Calculated properties

indium gallium zinc oxide (P2/m, #10), Ir substitutional on Ga ($\mathrm{Ir_{Ga}}$), Ga and Zn ordered in rows, charge +1, spin 1/2, about Cs symmetry, nucleus: O with 1 Ga at 1.89 Å, 1 Ir at 1.94 Å and 1 Zn at 2.06 Å, 1.94 Å from the atom with the most spin, mean of 2 alike; HSE; isotropic part of the ¹⁷O hyperfine tensor: -45.1 MHz; ¹⁷O anisotropic HFCC A$_{aniso}$ (A∥ = A$_{iso}$ + 2A_aniso): -14.7 MHz; electric quadrupole interaction constant eQV_zz/h of O-17: 7.94 MHz; η$_{EFG}$: 0.37; site spin magnetisation (Voronoi-cell integration): 0.086 electrons; atomic s spin population ρ$_s$ (PAW sphere): 0.005 electrons
gas-phase reaction Ru(C2Me2)(CO)4 → Ru(CO)4 + butyne, C2Me2: 2-butyne, butyne: 2-butyne; a collision-limit estimate on ωB97M-V//PBE0-D3(BJ) (remark: not checked against measurements); log10 of the upper limit to the high-pressure-limit rate constant (s⁻¹) at 200 °C: 7.0; log10 of the upper limit to the high-pressure-limit rate constant (s⁻¹) at 300 °C: 9.1; log10 of the upper limit to the high-pressure-limit rate constant (s⁻¹) at 400 °C: 10.5
reaction Al(CH3CH(CH2)CH3)(EtCp)* → Al(CH3CH(CH2)CH3)* + (EtCp)* on Al-terminated RuAl(100); rev-vdW-DF2 (remark: this method puts whole depositions too far uphill); reaction energy E$_{rxn}$, non-interacting separate adsorbates: 0.40 eV
reaction AlH2(Me-amd)* → AlH(Me-amd)* + H* on Rh(111), Me-amd: N,N'-dimethylacetamidinate; r2SCAN+rVV10//rev-vdW-DF2 (remark: the same calculation in rev-vdW-DF2 missed its lab check; the path may not begin at the reactant's pose; no saddle was found on the path; the slab's lower magnetic state isn't used); E$_{max}$ of the proposed path vs. gas-phase reactant: -4.17 eV
(001) face of silicon (2×1 structure, rest of the surface covered with Cl), band of the Se-H stretch of SeH bonded to Si (one mode per cell) at the reacting site after the step H2Se(g) → SeH* + H* (at the two atoms of one dimer (bare Si and bare Si)), supercell cross-section 2.4 nm²; rev-vdW-DF2 (remark: not checked against measurements; the product may have lower forms); infrared intensity per cell for polarization perpendicular to the surface: 0.1 km/mol
gaseous TiF4(C2H4), name: (ethylene)tetrafluorotitanium; PBE0-D3(BJ)//ωB97X-D3(BJ) (remark: not checked against measurements); vertical IE: 11.12 eV; adiabatic ionization energy (cation is a weakly bound complex of fragments): 9.99 eV; electron affinity (vertical): 0.60 eV; AEA (anion consists of loosely bound fragments): 1.60 eV; negative-ion vertical detachment energy (ion made up of loosely held fragments): 2.74 eV
aqueous reaction H2SO4 + Ga(OH)2(NHGa(OH)2(H2O))(H2O) → S(O)2(OH)(OGa(OH)2(H2O)) + Ga(OH)2(NH2)(H2O), in pure water, 1 M undissociated molecules, continuum solvation only; ωB97M-V/C-PCM//B3LYP-D4 (remark: checked against only a few measurements); Δ$_r$G(25 °C): -44.1 kJ/mol
Ge–O bond cleavage in GeH$_2$(SiH$_3$)-OH (a cluster model of SiGe) by HF$_2$⁻ in aqueous solution, plus 3 explicit H2O, etchant conc. 1 M, proceeding associatively; PBE0-D3(BJ)/SMD//B3LYP-D4 (remark: this method missed its lab check); complexation free energy at 25 °C (reactant complex minus separated reactants): 19.2 kJ/mol; ΔG for forming the first intermediate, an adduct, from the separate reactants at 25 °C: 42.3 kJ/mol; relative Gibbs energy of TS2 (2 H transfers, 25 °C, separated reactants = 0): 50.1 kJ/mol; G(INT2, adduct) − G(separated reactants) at 25 °C: 24.7 kJ/mol; G$_{rel}$ of the product complex (25 °C, reference: infinitely separated reactants): 16.4 kJ/mol
rock-salt MgO, (001) film clamped to the lattice of TiN, space group I4/mmm, pseudocubic axes a ≤ b; PBEsol on r2SCAN+rVV10 geometries (remark: not checked against measurements; functionals give different space groups); ⟨Z*$_{aa}$⟩ of Mg: 1.97 e; average Born effective charge of Mg along the b axis: 1.97 e; mean Born effective charge Z*$_{cc}$ of Mg: 1.96 e; ⟨Z*$_{aa}$⟩ of O: -1.97 e; average Born effective charge of O along the b axis: -1.97 e; mean Born effective charge Z*$_{cc}$ of O: -1.96 e
CH3C(CH3)N adsorbed on Mo(111); rev-vdW-DF2; d$_{min}$(C–Mo), adsorbate C to surface Mo: 2.26 Å; d$_{min}$(N–Mo), adsorbate N to surface Mo: 2.08 Å; maximum C–C bond distance in the adsorbate: 1.52 Å; C-N bond length of the adsorbed species: 1.41 Å
the gas-phase dissociation ZrF2(OH)2⁻ → ZrF2(OH) + OH⁻; ωB97M-V//ωB97X-D3(BJ) (remark: not checked against measurements; the ion is at best metastable; a dipole-bound anion wouldn't show in this basis); ΔE of dissociation at 0 K: 3.65 eV
gold dialuminide (Fm-3m, #225), single Au self-diffusion hop by the vacancy mechanism, jump distance 4.25 Å, fractional displacement (0, 0.5, 0.5); r²SCAN (remark: not checked against measurements); migration barrier: 2.98 eV
amorphous In-Ga-Zn oxide (In:Ga:Zn = 5:1:3), O atom (bonded to 1 In and 2 Ga; 2.98 Å from the defect) at an O vacancy holding one H (charge +1; as H on metal; the missing O was bonded to 2 In, 1 Ga and 1 Zn; nearest metals In at 2.0 Å, In at 2.2 Å, Zn at 2.5 Å, Ga at 2.8 Å and Zn at 3.6 Å); LAK on r2SCAN geometries (remark: such values missed their lab check; a learned potential made the glass; the structure isn't a minimum in HSE06); ¹⁷O QCC (C_Q): 4.89 MHz
lanthanum and scandium co-doped monoclinic HfO$_2$ (P21/c) on 6.25% and 6.25% of cation sites respectively, with 3.12% of O sites vacant for charge compensation, fully relaxed, single Hf$_{28}$La$_2$Sc$_2$O$_{62}$ SQS; GGA-PBEsol; one third of the trace of the static dielectric tensor at fixed strain: 18.7; smallest principal value of ε$_r$^S (static): 16.1; intermediate principal low-frequency dielectric constant at constant strain, ionic plus electronic: 19.2; largest principal static relative permittivity ε^S: 20.9
amorphous Ta$_2$O$_5$ with 4.7×10¹⁴ OH/cm², MoOCl4 adsorbed, simulation cell cross-section 1.27 nm²; r2SCAN+rVV10 (remark: includes a surface proton's move; one patch of a glass that a learned potential made; the slab has a lower form); minimum interatomic distance between Mo of the adsorbed molecule and O of the substrate surface: 2.03 Å; minimum interatomic distance between Cl of the adsorbed molecule and H of the substrate surface: 2.07 Å; relative lengthening of the molecule's most elongated Mo-Cl bond upon adsorption: 9 %; net Bader charge on the adsorbed molecule: -0.17 e
a free-standing (001) film of 6 cation layers cut from polar orthorhombic (Pca21) HfO2, polar axis c, 1×2 cell, with 3 × (F⁻ added on the positive face and O replaced by F on the negative face) per 52 Å² cell; r2SCAN+rVV10 (remark: not checked against measurements; it may have no barrier to the lower form; only metastable); average bond length of 3-fold coordinated O at the negative polar surface: 2.11 Å; ⟨q$_{Bader}$⟩ of O bound to 3 cations at the P− face: -1.31 e; average bond length of 4-fold coordinated O at the negative polar surface: 2.17 Å; ⟨q$_{Bader}$⟩ of O bound to 4 cations at the P− face: -1.34 e
bare tungsten(110), MoOF4 adsorbed on a full inhibitor layer of acetylacetone (enol) (bound by Hacac → C5H7O2* + ½ H2; 2.7 per nm²), simulation cell cross-section 1.48 nm²; transition-state theory on optB88-vdW//r2SCAN+rVV10 (remark: not checked against measurements; the adsorbed precursor is ionized, so this holds only at about one per cell; with estimated vibrations); k$_B$ T² d ln k$_{des}$/dT for molecular desorption at 400 °C: 0.99 eV; log10 of the molecular desorption rate constant in s⁻¹ at 250 °C: 6.3; log10 of the molecular desorption rate constant in s⁻¹ at 400 °C: 8.5; log10 of the molecular desorption rate constant in s⁻¹ at 550 °C: 9.8
amorphous MoO3 with 4.1 OH per nm² (a model of molybdenum's native oxide), MoCl5 adsorbed on a full inhibitor layer of ethanol (bound by EtOH + OH* → C2H5O* + H2O; 3.4 per nm²), 1.46 nm² cell; transition-state theory on optB88-vdW//r2SCAN+rVV10 (remark: not checked against measurements; one patch of a glass that a learned potential made; with estimated vibrations); k$_B$ T² d ln k$_{des}$/dT for molecular desorption at 400 °C: 1.41 eV; log10 of the molecular desorption rate constant in s⁻¹ at 250 °C: 3.8; log10 of the molecular desorption rate constant in s⁻¹ at 400 °C: 6.8; log10 of the molecular desorption rate constant in s⁻¹ at 550 °C: 8.7
one He atom on free-standing monolayer h-BN with a ten-atom hole (two fused rings) whose 8 rim atoms each carry one H, the relaxed defect's two sides differ, and one is called the upper; transition-state theory on HSE06-D3(BJ) on r2SCAN+rVV10 geometries (remark: not checked against measurements; rough, by a factor of ten or more; no tunnelling); log10 of the through-sheet barrier-crossing rate (s⁻¹ per pore, from the gas phase at 1 bar, 25 °C): 6.3; log10 of the through-sheet barrier-crossing rate (s⁻¹ per pore, from the gas phase at 1 bar, 400 °C): 7.2
RhSi (Pnma), (102) surface, outer planes as cut: Si/Rh/Si/RhSi at depths of 0.0/0.3/0.4/0.8 Å, axes: 5.6 × 3.1 × 6.4 Å; r2SCAN+rVV10//rev-vdW-DF2 (remark: not checked against measurements); E$_{surf}$ (at mid-range chemical potentials): 2.43 J/m^2
low quartz (silicon(IV) oxide), Se substitutional on O ($\mathrm{Se_{O}}$), spin magnetic moments of 1 and 0 μB in charge states +1 and 0, respectively; r²SCAN (remark: such energies were too low in their lab check); classical (Franck-Condon) emission energy for radiative electron capture at charge +1: 4.32 eV; E$_{opt}$ (vertical), electron photoionization to the conduction band from charge 0: 6.22 eV; E$_{em}$^vert (h⁺ capture, initial q = 0): 0.39 eV; vertical absorption energy for exciting a valence band electron to the defect at charge +1: 2.29 eV
thermal ALD of NbSi2 on Si-terminated NbSi2(10-12) from NbCp(CO)4, then Si3H8, doses: 10 Pa for 2 s then 100 Pa for 10 s, with 5 s purges; a mean-field microkinetic model on RPBE//rev-vdW-DF2 (worse than guessing on published processes) (remark: this model missed its lab check; the model has no sink for the precursor's carbon, so any that stays limits growth; saturation is unsure, as dense layers rebuild the surface; no growth of NbSi2; that may be false, as this functional puts deposition too far uphill); net GPC (Nb, 100 °C): 0.00 atoms/nm²; net GPC (Si, 100 °C): 0.00 atoms/nm²; net GPC (Nb, 200 °C): 0.00 atoms/nm²; net GPC (Si, 200 °C): 0.00 atoms/nm²; net GPC (Nb, 300 °C): 0.00 atoms/nm²; net GPC (Si, 300 °C): 0.00 atoms/nm²
gas-phase dipolar dissociation e⁻ + TaI → Ta⁺ + I⁻ + e⁻; r2SCAN-D4//ωB97X-D3(BJ) (remark: not checked against measurements; a ground state's spin is unsure; an atom's spin-orbit lowering may be too small); E$_{th}$ (thermochemical, 0 K): 7.20 eV
the gas-phase dissociation Ti(OiPr)3⁻ → Ti(OiPr)2 + OiPr⁻; ωB97M-V//ωB97X-D3(BJ) (remark: not checked against measurements); ΔE of dissociation at 0 K: 3.09 eV
the gas-phase dissociative electron attachment e⁻ + SiFI → SiF⁻ + I; CCSD(T)//ωB97X-D3(BJ) (remark: not checked against measurements); E$_{th}$ (thermochemical, 0 K): 2.19 eV
(100) facet of δ-Ni$_2$Si (b < a < c setting), Ni-terminated, with adsorbed CN, cell cross-section 1.05 nm^2; optB88-vdW//rev-vdW-DF2 (remark: not checked against measurements); average formation energy ΔE$_{form}$ per adsorbed species at 6.7 adsorbates/nm², with gaseous CH$_4$, NH$_3$ and H$_2$ as references: 2.50 eV; average formation energy ΔE$_{form}$ per adsorbed species at 7.6 adsorbates/nm², with gaseous CH$_4$, NH$_3$ and H$_2$ as references: 2.54 eV
SrMg (Pm-3m, #221), at the r2SCAN equilibrium geometry; PBEsol + Boltzmann transport with a constant relaxation time (remark: the same calculation in r2SCAN missed its lab check on Hall coefficients for a constant mean free path); ordinary R$_H$ (295 K, B → 0): 2.30 ×10⁻¹⁰ m³/C
polar Pca2₁ phase of HfO$_2$ with 6.25 cat.% Nd and compensating vacancies on 1.56% of O sites, (111) film, -2% epitaxial strain, one Hf$_{30}$Nd$_2$O$_{63}$ SQS supercell; r2SCAN+rVV10; volume/cation: 33.09 Å^3; mean polar displacement of the anions from their fluorite sites: 0.275 Å; average in-plane stress (positive = tensile, negative = compressive): -7.5 GPa
cleavage of hydrogen from surface-bound N(CH$_3$)$_2$, with CH$_3$NCH$_2$ and H both staying adsorbed, on tetragonal MoSi$_2$(112) terminated by silicon; RPBE//rev-vdW-DF2 (remark: not checked against measurements); reaction energy E$_{rxn}$, non-interacting separate adsorbates: 0.48 eV
adsorbed Ag cluster of size n = 3 on Cu(111), lowest-energy structure lying parallel to the surface; r2SCAN+rVV10; r$_{min}$(Ag-Ag) within the cluster: 2.81 Å; d$_{min}$ to surface Cu: 2.53 Å; cluster net charge from Bader analysis: 0.01 e; net Hirshfeld spin moment of the cluster: 0.0 μB; energy to detach the cluster from the support with its shape held frozen (positive if bound): 5.76 eV
rock salt GaN with Ca on 4.17% of the cation sites and Zr on 4.17% of the cation sites, stress-free, one quasi-random Ga44Ca2Zr2N48 cell; r²SCAN (remark: not checked against measurements); unit-cell parameter a: 4.271 Å
Co(cyclo[CCHCHCHCH])Cp adsorbed on Co(0001); rev-vdW-DF2; shortest Co(adsorbate)–Co(surface) bond length: 2.40 Å; d$_{min}$(C–Co), adsorbate C to surface Co: 1.94 Å; longest intra-adsorbate Co-C bond length: 2.16 Å; maximum C–C bond distance in the adsorbate: 1.48 Å